{"formula": "Y–Ce co-doped polar o-phase Hf₀.₅Zr₀.₅O₂ (Pca2_1) with Y on 6.25% and Ce on 3.12% of cation sites, compensated by vacancies on 1.56% of O sites", "case": "cell and ions relaxed to zero stress, single Zr₁₅Hf₁₄Y₂CeO₆₃ SQS cell, single-domain state, 1 along the long axis, 3 along P measured from the fluorite phase", "xc": "DFT (r2SCAN)", "remark": "not checked against measurements", "stress-form piezoelectric constant (e33) [C/m²]": -1.23, "stress-form piezoelectric constant (e31) [C/m²]": -1.46, "stress-form piezoelectric constant (e32) [C/m²]": -1.56, "stress-form piezoelectric constant (e15) [C/m²]": -0.19, "stress-form piezoelectric constant (e24) [C/m²]": 0.64}
{"formula": "wurtzite GaN with Sc on 8.33% of the cation sites", "case": "(0001) film at 0% biaxial strain, one quasi-random Ga44Sc4N48 cell, single domain", "xc": "DFT (LDA)", "remark": "not checked against measurements", "stress-form piezoelectric constant (e33) [C/m²]": 1.02, "stress-form piezoelectric constant (e31) [C/m²]": -0.49, "stress-form piezoelectric constant (e15) [C/m²]": -0.31, "e31,eff of a substrate-clamped thin film [C/m²]": -0.81}
{"formula": "Zn-Zr co-doped wurtzite AlN with 8.33% Zn and 8.33% Zr on the cation sites", "case": "fully relaxed, single Al₄₀Zn₄Zr₄N₄₈ SQS, single domain", "xc": "r²SCAN+rVV10", "remark": "not checked against measurements", "stress-form piezoelectric constant (e33) [C/m²]": 1.76, "stress-form piezoelectric constant (e31) [C/m²]": -0.66, "stress-form piezoelectric constant (e15) [C/m²]": -0.33, "e31,eff of a substrate-clamped thin film [C/m²]": -1.29}
{"formula": "Mg-Hf co-doped wurtzite AlN with 8.33% Mg and 8.33% Hf on the cation sites", "case": "film orientation (0001), +3% biaxial strain, single quasi-random Al₄₀Mg₄Hf₄N₄₈ supercell, mono-domain", "xc": "DFT (r2SCAN)", "remark": "not checked against measurements", "stress-form piezoelectric constant (e33) [C/m²]": 2.68, "stress-form piezoelectric constant (e31) [C/m²]": -0.50, "stress-form piezoelectric constant (e15) [C/m²]": -0.09, "e31,eff of a substrate-clamped thin film [C/m²]": -1.87}